We ran r²SCAN + dilute-defect thermodynamics on the Sc self-interstitial (Sc$_{\mathrm{i}}$) in Al$_{2}$Sc (space group Fd$\bar{3}$m) (Sc-Sc dumbbell on the Sc site, approximately along ⟨1-10⟩) (remark: not checked against measurements) and found that its E$_{f}$^eff (300 °C, stoichiometric) is 5.42 eV, its effective formation energy at 300 °C with 0.2 at.% excess Al is 6.48 eV and its effective formation energy at 300 °C with 0.2 at.% excess Sc is 4.37 eV.

When an O atom (in C3H7O2Si; bonded to C and Si) of the adsorbed product of the step O-SiMe2(NMe2)* + HCOOH → O-SiMe2(O2CH)* + HNMe2 (earlier: SiMe2(NMe2)2 binds at O-H and loses NMe2 as HNMe2) on α-cristobalite SiO$_{2}$(101) surface with 4.9 single silanol groups per nm² (coverage = 0.61/nm2) is calculated with r²SCAN+rVV10 (remark: the product may have lower forms), the O-C bond distance is 1.31 angstrom, the O-Si bond distance is 1.73 angstrom and the perpendicular height above the outermost heavy atom of the adsorbate-free substrate is 2.3 angstrom.

When an isolated neutral Se–La atom pair (lowest potential curve found, separated-atom asymptote set to zero) is calculated with scalar-relativistic MP2 (remark: not checked against measurements), the interaction energy ΔE$_{int}$ at 1.8 Å is 5.351 eV, the interaction energy ΔE$_{int}$ at 2 Å is -1.343 eV and the interaction energy ΔE$_{int}$ at 2.2 Å is -4.332 eV.

When Au on Si's site in GeSi3 (space group P-4m2) (an ordered alloy, on the 2g site with 2 Si + 2 Ge neighbours at a mean 2.38 Å, with the pure elements as reservoirs) is calculated with rev-vdW-DF2 with HSE06 band edges (remark: not checked against measurements), the defect formation energy with E$_{F}$ halfway between the VBM and CBM is 1.56 eV and the most stable charge state with the Fermi level at midgap is 0.00 e.

When gaseous HfCl2I (name: dichloroiodohafnium) is calculated with ωB97X-D3(BJ), the Hf Hirshfeld charge is 0.50 e, the per-atom Cl Hirshfeld charge is -0.19 e, the I Hirshfeld charge is -0.13 e, the Hirshfeld spin population on the Hf atom is 0.95, the Hirshfeld spin on each Cl is 0.02 and the Hirshfeld spin population on the I atom is 0.02.

We ran r²SCAN on a Si vacancy (V$_{\mathrm{Si}}$) in zircon-type hafnium silicate (net magnetization 1 μB (q = -3), 0 μB (q = -4), metastable geometry for q = -4) (remark: one charge is never the lowest (negative U); such barriers missed their lab check, and real ones can be far lower) and found that its classical barrier for electron capture at charge state -3 (configuration-coordinate diagram) is 0.88 eV and its E$_{b}$ (Marcus), electron capture, q = -3 is 1.25 eV.

When a F interstitial (F$_{\mathrm{i}}$) in alpha-quartz germanium dioxide (space group P3$_{1}$21) is calculated with r²SCAN (remark: the guest may have taken a host atom's site; this charge state isn't settled), the Q$_{Bader}$(F), q = +3 is -0.73 e.

We ran harmonic transition-state theory on optB88-vdW//rev-vdW-DF2 on breakup of surface-bound O$_{2}$ into 2 adsorbed O on NbSi$_{2}$(10$\bar{1}$2) terminated by Si (remark: the same calculation in rev-vdW-DF2 missed its lab check on barriers; the surface itself rearranges; it probably has a faster way to split; no saddle, as the path falls straight to the products) and found that its log10 of the reverse reaction rate per site in s⁻¹ at unit coverages and 300 °C is -32.6.